{"compound": "W3VS7Se", "space_group": "P3m1", "method": "rev-vdW-DF2", "energy of formation [eV/atom]": -0.93}
{"compound": "In₄NSb₃", "space_group": "#115", "method": "PET-MAD-S 1.6 (machine-learned potential)", "energy of formation [eV/atom]": 0.03}
{"compound": "Mg₅PbS₃Se₃", "space_group": "#8", "method": "DFT (PBEsol)", "energy of formation [eV/atom]": -1.13}
{"compound": "SnTh₂", "space_group": "#140", "method": "r2SCAN+SOC", "energy of formation [eV/atom]": -0.53}
{"compound": "PbMnNb", "space_group": "#189", "method": "LAK", "remark": "doubtful: it includes the strain energy of another functional's geometry", "energy of formation [eV/atom]": 0.47}
{"compound": "PbGe2S3", "space_group": "Immm", "method": "DFT (PBEsol)", "energy of formation [eV/atom]": -0.32}
{"compound": "Y₄P₂Te₃", "space_group": "#215", "method": "revPBE", "remark": "doubtful: it includes the strain energy of another functional's geometry", "energy of formation [eV/atom]": -0.85}
{"compound": "BaSnZrNbO6", "space_group": "F-43m", "method": "DFT (PBE)", "remark": "doubtful: it includes the strain energy of another functional's geometry", "energy of formation [eV/atom]": -2.55}
{"compound": "SiC", "space_group": "P63/mmc", "method": "SCAN", "remark": "doubtful: it includes the strain energy of another functional's geometry", "energy of formation [eV/atom]": 0.51, "experiment": "SiC (β, cubic, F-43m): formation enthalpy = -0.338 eV/atom (298 K)"}
{"compound": "Pt₄As₇Sb", "space_group": "#146", "method": "MACE-MPA-0 (machine-learned potential)", "energy of formation [eV/atom]": -0.50}
{"compound": "alpha-quartz SiO₂", "space_group": "#154", "method": "DFT (PBE)", "remark": "doubtful: it includes the strain energy of another functional's geometry", "energy of formation [eV/atom]": -2.76, "experiment": "formation enthalpy = -910.94 kJ/mol (alpha, 298 K)"}
{"compound": "PbSi₃C₆", "space_group": "#160", "method": "rev-vdW-DF2", "energy of formation [eV/atom]": 0.99}
{"compound": "AlCuNBr", "space_group": "#160", "method": "DFT-LDA", "remark": "doubtful: it includes the strain energy of another functional's geometry", "energy of formation [eV/atom]": -0.11}
{"compound": "NbTaC₂", "space_group": "#6", "method": "DFT (PBEsol)", "energy of formation [eV/atom]": -0.14}
{"compound": "MoW₂NbSe₈", "space_group": "#187", "method": "SCAN", "remark": "doubtful: it includes the strain energy of another functional's geometry", "energy of formation [eV/atom]": -0.64}
{"compound": "ReMoTe₄", "space_group": "#8", "method": "optB88-vdW", "energy of formation [eV/atom]": 0.05}